Calculated properties

[SevenNet-l3i5 (machine-learned potential)] Ni2In-type Cu2In: formation energy = 0.08 eV per atom [experimental value: formation enthalpy = -24 kJ/mol, or -0.0829 eV/atom (η)]